Crystal & Symmetry & Case & Method & Remark & Result \\
\hline
Sr2HfTiO6 & Pmm2 & +2% uniaxial strain along [010] & SevenNet-l3i5+D3(BJ) (machine-learned potential) & - & strain energy per atom 4.166 meV/atom; σ (uniaxial, tension positive) 5.046 GPa \\
AlGaInP$_3$ & P3m1 & - & DFT-PBE & doubtful & static ε$_r$ 12.7 \\
KBiSn2O6 & Amm2 & +2% uniaxial strain along [010] & DFT-PBE & - & electron effective mass 0.32 m_0 \\
Al$_2$Cu$_5$Ag & R$\bar{3}$m & - & DFT-r2SCAN & - & ΔH$_f$ -0.12 eV atom⁻¹ \\
Mo2Te3S & - & sheet, +1.2% biaxial strain in its plane & DFT-PBEsol & without LO-TO splitting & top zone-centre optical mode 374 1/cm \\
Ga$_3$P$_2$As & P3m1 & - & DFT-PBEsol & doubtful & static ε$_r$ 13.7 \\
TiVO4 & P-421m & +1.5% uniaxial strain along [110] & SevenNet-l3i5 (machine-learned potential) & - & cell volume per atom 10.6 Å3/atom \\
In$_2$Zn$_2$CdO$_6$ & R3m & - & DFT-PBEsol & - & hole effective mass m$_h$* harmonically averaged over directions 1.565 m_0 \\